According to r2SCAN+rVV10, the HF-exposed hydroxylated wurtzite ZnO(0001) surface (initially 5.6 bridging OH per nm², 7.4 HF per nm² adsorbed) (1.08 nm² cell) (remark: a rebuilt layer, which a real surface needn't reach; from a provisional projection; the polar slab has an unscreened field) has an initial-state average ICOHP of the back bonds to Zn left unbroken, for surface O that gains 1 added H neighbours of -1.50 eV and an avg. ICOHP (O–Zn back bonds, intact), after modification, surface O bound to 1 added H of -1.39 eV.